{"compound": "low-cristobalite SiO2 (101) facet terminated by single silanols at 4.9/nm²", "system": "Cl atom (bonded to Sn; 4.5 Å above the adsorbate-free surface's top heavy atom) of intact adsorbed SnCl4, coverage 0.61 per nm²", "method": "r²SCAN ΔSCF on r²SCAN+rVV10 geometries", "remark": "not checked against measurements", "Cl 2p3/2 XPS chemical shift referenced to the Cl atom bonded to Sn in the free SnCl4 molecule [eV]": -1.57, "initial-state Cl 2p3/2 chemical shift referenced to Sn-bonded Cl in the free SnCl4 molecule [eV]": -1.00, "final-state contribution to the Cl 2p3/2 core-level shift relative to Cl bonded to Sn in gas-phase SnCl4 [eV]": -0.57}
{"compound": "wurtzite Ga0.75Sc0.25N containing 4.17 at.% gadolinium relative to total cations", "system": "stress-free, one quasi-random Ga34Sc12Gd2N48 cell, lowest unconstrained path found for polarization reversal in 48 formula units", "method": "HSE06 on r²SCAN+rVV10 geometries", "remark": "not checked against measurements", "barrier height for polarization switching [meV per formula unit]": 80.0}